First-principles data

Task: estimate the PBE0-1/3 result for CdZnSn2As4 [I-4, #82] (at 4.5 gigapascals).
Answer: V/N 25.0 Å3/atom

Task: estimate the DFT-LDA result for FePd [I41/amd] (+1% biaxial strain in the (001) plane, other dimensions held).
Answer: density of states within about 0.2 eV of the Fermi energy 1.057 states/eV per atom, mean Fermi velocity ⟨vF⟩ 2.836 10⁵ m/s, electron spin polarization in an energy window around EF -72.69 %, max. atomic spin moment ms 2.750 μB, strain energy 3.783 meV per atom and average in-plane stress (tensile positive) 4.495 GPa
Experimentally, unstrained FePd (CuAuI type, P4/mmm) has an ordered moment of 2.85 μB (for Fe).

Task: estimate the vdW-DF2 result for CdHg3Se3Te [R3m].
Answer: single-crystal elastic constant C44 7.19 GPa, isotropic Poisson ratio (VRH) 0.382, polycrystalline longitudinal sound velocity 2.643 km/s, vt (polycrystal) 1.156 km/s and θD from the mean sound velocity 119.0 K

Task: estimate the GGA-PBEsol result for Ag3AuC4N4S4 [Pm].
Answer: orientationally averaged effective hole mass (harmonic average) 0.698 m₀ and largest normal-mode wavenumber at the simulation cell's Brillouin-zone center 2150 cm-1

Q: What does r2SCAN meta-GGA give for Ca2Si3O8 [C2/m, #12]?
A: The heat of formation is -3.06 eV atom⁻¹.

Task: estimate the MVS result for Li3Ga [Fm-3m, #225] (-1.2% isotropic strain within the (110) plane).
Answer: calculated VBM–CBM gap 0.00 eV

Task: estimate the GGA-PBEsol result for Be3CdZn3Se7 [R3m, #160] (remark: doubtful).
Answer: average high-frequency dielectric constant 6.914, Tr(κL)/3 at 300 K 8.039 W m⁻¹ K⁻¹, κL perpendicular to c at 300 K 9.756 W m⁻¹ K⁻¹, c-axis lattice thermal conductivity at 300 K 4.606 W m⁻¹ K⁻¹, mean κ_lat of the monoisotopic crystal at T = 300 K 8.535 W m⁻¹ K⁻¹ and n∞ (orientational average) 2.630

Task: estimate the r2SCAN meta-GGA result for Pt3S2SeOTe2 [Cm, #8] (remark: doubtful: it relaxed to a cell whose proportions differ from the given one's by over 8%).
Answer: V/N 21.8 Å3/atom

Q: What does r2SCAN meta-GGA give for K3LuBr6 [C2/m, #12] (remark: doubtful: two programs disagree under PBEsol)?
A: The calculated VBM–CBM gap is 5.02 eV.

Task: estimate the r2SCAN meta-GGA result for thortveitite-type Sc2Ge2O7 [C2/m] (-3% biaxial strain in the (100) plane).
Answer: V/N 12.1 Å3/atom

Task: estimate the LAK result for NiAs-type ScTe (+1% axial strain in the [1-100] direction) (remark: doubtful).
Answer: mean Fermi velocity ⟨vF⟩ 3.011 10⁵ m/s

Task: estimate the r2SCAN meta-GGA result for AgBiO2 [R-3m, #166].
Answer: wavenumber of the lowest-lying optical phonon at the Brillouin zone centre (negative if imaginary) 13.26 cm-1, average high-frequency dielectric constant 5.993, n∞ (orientational average) 2.448 and linear birefringence (e-ray index minus o-ray index) -0.266

Task: estimate the GGA-PBEsol result for CsRbCaCl4 [I4mm, #107] (-2.4% isotropic strain within the (001) plane).
Answer: strain energy 6.098 meV per atom and average in-plane stress (tensile positive) -1.290 GPa

Q: What does GGA-PBEsol give for BaRhCoP2 [I-4m2]?
A: The V/N is 18.1 Å3/atom.

Q: What does GGA-PBEsol give for Cu2Al2Te3Se [C2, #5]?
A: The vt (polycrystal) is 2.241 km/s and the θD from the mean sound velocity is 254.1 K.

Task: estimate the BLYP result for CsLiAg2Br4 [I222, #23].
Answer: orientationally averaged effective hole mass (harmonic average) 0.919 m₀ and largest normal-mode wavenumber at the simulation cell's Brillouin-zone center 284.7 cm-1

Task: estimate the r²SCAN+rVV10 result for CaCdO2 [P3121, #152].
Answer: electron band mass 0.38 m₀

Q: What does GGA-PBEsol give for NaK2I3 [P-3m1, #164]?
A: The single-crystal elastic constant C13 is 10.84 GPa, the single-crystal elastic constant C33 is 20.64 GPa, the single-crystal elastic constant C44 is 10.44 GPa, the isotropic Poisson ratio (VRH) is 0.287, the polycrystalline longitudinal sound velocity is 2.589 km/s and the vt (polycrystal) is 1.416 km/s.

Q: What does MACE-MPA-0 (machine-learned potential) give for BaSrSe2O6 [R-3] (+1% uniaxial strain along [1-100])?
A: The V/N is 18.8 Å3/atom.

Q: What does optB86b-vdW give for MgPb3S3Se [R3m, #160]?
A: The heat of formation is -0.85 eV atom⁻¹.

Q: What does HISS give for TaRuAgNi [Pmmm, #47]?
A: The density of states within about 0.2 eV of the Fermi energy is 0.162 states/eV per atom and the mean Fermi velocity ⟨vF⟩ is 4.360 10⁵ m/s.

Q: What does GGA-PBEsol give for CsVN2 [Fd-3m, #227]?
A: The heat of formation is -0.86 eV atom⁻¹.

Task: estimate the TM result for Ag3VTe4 [P-43m, #215].
Answer: V/N 30.5 Å3/atom

Task: estimate the SevenNet-l3i5 (machine-learned potential) result for BiInSe2 [R3m, #160].
Answer: heat of formation -0.35 eV atom⁻¹

Q: What does HSE06+D3(BJ) give for Pt3TeS2Se3 [Cm, #8] (-2% axial strain in the [010] direction)?
A: The V/N is 19.1 Å3/atom.

Q: What does GGA-PBEsol give for Sc2HfCu [P4/mmm, #123]?
A: The wavenumber of the lowest-lying optical phonon at the Brillouin zone centre (negative if imaginary) is 105.7 cm-1, the ρph(300 K) in the ab plane is 31.96 uOhm cm, the phonon-limited resistivity along the c axis at 300 K is 46.94 uOhm cm, the EPC constant λ is 0.443 and the electron mean free path λ (300 K) is 3.451 nm.

Q: What does r2SCAN meta-GGA give for Mg3ZnSe4 [R-3m, #166]?
A: The Tr(κL)/3 at 300 K is 1.290 W m⁻¹ K⁻¹, the κL perpendicular to c at 300 K is 1.371 W m⁻¹ K⁻¹, the c-axis lattice thermal conductivity at 300 K is 1.126 W m⁻¹ K⁻¹ and the mean κ_lat of the monoisotopic crystal at T = 300 K is 1.298 W m⁻¹ K⁻¹.

Q: What does r2SCAN meta-GGA give for TiNiGe [Pnma] (remark: without LO-TO splitting)?
A: The highest Γ-point phonon frequency is 313 cm-1.

Q: What does HSE06 hybrid DFT give for Ni2GeSi [Pmc21]?
A: The density of states within about 0.2 eV of the Fermi energy is 0.210 states/eV per atom.

Task: estimate the r2SCAN meta-GGA result for LaRhAsO [P4/nmm, #129].
Answer: density of states within about 0.2 eV of the Fermi energy 0.537 states/eV per atom

Task: estimate the MS2 result for Fe5Pb [P-3m1, #164].
Answer: density of states within about 0.2 eV of the Fermi energy 0.606 states/eV per atom, electron spin polarization in an energy window around EF -30.63 % and max. atomic spin moment ms 2.702 μB

Task: estimate the PET-OMat-S (machine-learned potential) result for Nb2Mo3 [R-3m, #166].
Answer: Voigt–Reuss–Hill shear modulus 77.28 GPa, polycrystalline Young's modulus (Hill) 207.6 GPa, single-crystal elastic constant C11 320.5 GPa, single-crystal elastic constant C12 164.4 GPa, single-crystal elastic constant C13 181.9 GPa and single-crystal elastic constant C33 289.2 GPa